Computed values

DFT (PBE) run on Sc2ZnGeO6 (No. 146), neutral V_Sc (site 2 of 2), 40-atom supercell (remark: doubtful) finished: net spin magnetic moment per cell = 1 μB